DFT results

Formula  Space group  System  experiment  Method  Computed energy band gap [eV]
Mg2Gd3Cd  Cmmm  -  -  BEEF-vdW  0.00
Sr2LuBiO6 (strontium lutetium bismuth oxide)  C2/m, #12  (010) plane strained biaxially by -0.8%  -  GGA-PBEsol  1.84
scandium oxide (Sc2O3)  P6_3mc, #186  external pressure of 12 GPa  Sc2O3 (cubic, Ia-3) at ambient pressure: band gap 6.0 eV  HSE  3.05
In4P4SeZn  R3m, #160  (0001) plane strained biaxially by +0.8%  -  r²SCAN  0.96
ordered ZnSnSe1.5Te0.5  P4mm, #99  -  -  r²SCAN  0.00
Y5ScGa2O2 (yttrium scandium gallium oxide)  Amm2, #38  strained +1.5% in shear between [010] and [100]  -  HSE  0.00
C18H4F4N4O4  P-1, #2  -  -  HSE06+D3  2.68
ordered SnSSe0.25Te0.75  P3m1, #156  -  -  rev-vdW-DF2  0.00
SrMgYTaO6  F-43m  on the lattice of BaMgYTaO6  -  HSE  4.60
Sn5Pb3Si2 (tin lead silicide)  Imm2, #44  at the lattice parameters of Sn5Ge3Si2  -  GGA-PBEsol  0.00
intermetallic La6InGa2  P-62m, #189  -  -  LDA  0.00
Ca2Cu2ZnO2S2  I4/mmm  +3% biaxial strain in the (100) plane, other dimensions held  -  HSE  2.09